DFT results

crystal & system & functional & remark & log10 of the reactive uptake coefficient at 300 °C, excluding site blocking by the layer \\
\hline
reaction Rh(cod)(Cp)* → Rh(cyclo[CH2CH2CHCHCH2CHCHCH])(Cp)* + H* on Rh(111) precovered with 7.6 O per nm² & 1.57 nm² cell, cod: 1,5-cyclooctadiene & harmonic transition-state theory on optB88-vdW//rev-vdW-DF2 & the same calculation in rev-vdW-DF2 missed its lab check on clean surfaces' barriers; the layer rearranges into a higher form than its reference, and a lower one may exist; the search may have missed a lower arrangement of the layer; any barrier to entering the layer is left out; may be too fast, as any rise to the separated fragments isn't counted & 0.0 \\
reaction MoH2Cp2* → MoHCp2* + H* on Mo(110) precovered with 1.1 (Cp) per nm² & 1.75 nm² cell & harmonic transition-state theory on RPBE//rev-vdW-DF2 & the barrier may be far too high, as the path may not begin at the reactant's lowest pose; only an estimate, as no saddle converged; may be too fast, as any rise to the separated fragments isn't counted & 0.0 \\
the reaction CO* → C* + O* on Ru(0001) precovered with 5.9 CO per nm² & 1.02 nm² cell & harmonic transition-state theory on r2SCAN+rVV10//rev-vdW-DF2 & the same calculation in rev-vdW-DF2 missed its lab check on clean surfaces' barriers; any barrier to entering the layer is left out & -3.5 \\
CH₃OH* dissociation to CH₃O* + H* on F/Ir(111) with 13.6 F atoms/nm² & 1.03 nm² cell & harmonic transition-state theory on RPBE//rev-vdW-DF2 & any barrier to entering the layer is left out & -10.2 \\